Simulation summary

Task: estimate the DD-r2SCAN result for a Bi$_\text{Si}$ center in β-Si$_{3}$N$_{4}$ (total spin moment of 0 μB in the +1 charge state and 1 μB in the 0 charge state) (remark: one charge is never the lowest (negative U)).
Answer: mass-weighted displacement ΔQ between charge states +1 and 0 1.29 amu^½ Å and max. atomic displacement, +1/0 0.13 Å